At the HSE06 on r²SCAN geometries level, an O atom (bonded to 1 In and 2 Ga; 3.24 Å from the defect) at an O vacancy holding one H (charge -1; as H on metal; the missing O was bonded to 2 In, 1 Ga and 1 Zn; nearest metals Ga at 1.8 Å, Zn at 1.9 Å, In at 2.3 Å, In at 3.5 Å and In at 3.6 Å) in a-InGaZnO4 cooled at a rate of 270 × 10¹² K/s (remark: such values missed their lab check; a learned potential made the glass; metals trap two of the electrons, and in HSE06 such forms are almost never as stable as charge +1; includes a lasting rearrangement of the glass) shows a ¹⁷O quadrupolar coupling constant C_Q of 4.48 MHz.